Simulation summary

We ran a calculation of effective masses (r2SCAN on HSE06's structure, without spin-orbit coupling) on wurtzite-stannite Cu2HgSiS4 and found that its ⟨m_h*⟩ is 1.21 mₑ, its m*_DOS,e is 0.22 mₑ, its smallest principal value of the conduction-band effective mass tensor is 0.19 mₑ, its effective electron mass m_n* in the direction of largest mass is 0.34 mₑ, its splitting between the lowest and next conduction bands at the conduction band minimum is 0.61 eV and its hole DOS mass is 1.48 mₑ.
When Zn2P2Se6 (No. 163) is calculated with r2SCAN+rVV10, the ρ is 4.86 g cm⁻³, the formation energy with respect to competing phases is -13 meV per atom and the atomization energy per atom is 3.05 eV/atom.
When AgI2Br2 (No. 166) is calculated with vdW-DF3-opt2, the volume is 33.1 Å^3/atom.
We ran r²SCAN on Ti3Nb2Mo (No. 156) (remark: the magnetic order is undecided) and found that its maximum local moment m_max is 0.28 Bohr magnetons, its μ_0M is 0.04 T, its abs((N_↑ − N_↓)/(N_↑ + N_↓)) at E_F is 12 % and its min(E_non-FM) − E_FM is 1 meV per magnetic atom.
When α-Cs3Sb2Cl9 (No. 164) is calculated with an independent-particle absorption spectrum (r2SCAN+rVV10, shifted to HSE06's gap), the double refraction for 589 nm light is 0.012, the RI at 589 nm is 2.12 and the theoretical absorption onset relative to the band gap is 0.14 eV.
We ran AMSET (r2SCAN's bands fitted to HSE06's, with spin-orbit coupling) on PdGeS3 (No. 51) (temperature: 300, bands: hse06, carriers: holes, doping: 19) and found that its ratio of POP to total scattering rate for holes in the pristine crystal at room temperature is 88 %, its hole mobility at p = 10¹⁹ cm⁻³ and 300 K (AMSET) is 18 cm²/Vs, its σ (p = 10¹⁹ cm⁻³, 300 K, AMSET) is 29 S/cm and its AMSET-predicted Seebeck coefficient α at n_h = 10¹⁹ cm⁻³ and T = 300 K is 415 uV/K.
We ran r²SCAN on Mg2AlB6 (No. 191) and found that its ρ is 2.84 g cm⁻³, its formation energy with respect to competing phases is 0 meV per atom, its atomization energy per atom is 5.09 eV/atom and its DOS at E_F is 0.14 per eV per atom.
We ran phonons alone in r2SCAN, at 300 K on Hf2TcRh (No. 225) and found that its electronic mean free path ℓ at room temperature is 27.1 nm.
We ran HSE06 on Zn3SbBr3 (No. 25) and found that its theoretical band gap is 1.49 eV.
We ran r2SCAN+rVV10 on Lu3BC3 (No. 63) and found that its ΔE_f is -0.67 eV/atom.
We ran r²SCAN on Ga2AsSeBr (Pmn21) (remark: or more) and found that its largest principal effective mass of holes is 50 mₑ.
When ScCl3 (No. 221) is calculated with r²SCAN, the ρ is 2.05 g cm⁻³. Experimentally, ScCl3 (R-3) has a density of 2.4 g/cm³ (298 K).